Compound, System, Method, Remark, avg. in-plane σ_2D (tension > 0) [N/m]
ordered W0.5Mo0.5O3, "2D form, isotropic in-plane strain of +1.6%", DFT-PBEsol, -, 4.787
Sn3VS8, "2D form, isotropic in-plane strain of +3%", DFT-PBEsol, doubtful, 2.327